Computed values

| formula | space group | functional | formation enthalpy [eV per atom] |
|---|---|---|---|
| Ag2AuBr6 | P-1 | r2SCAN+rVV10 | -0.2 |
| ordered Ti5Ge1.5Si1.5 | P-62m | r2SCAN | -0.8 |
| BaTaS3 | P63/mmc | PBEsol | -1.6 |
| NaZrNi | Cmcm | r2SCAN | -0.1 |
| Na3ReN3 | P21/c | r2SCAN | -0.5 |
| Y5Ni6 | Cmmm | r2SCAN | -0.4 |
| PrYO3 | Pnma | r2SCAN | -3.7 |
| Na2ZrNbSi2O8(PO4) | Cc | r2SCAN | -2.9 |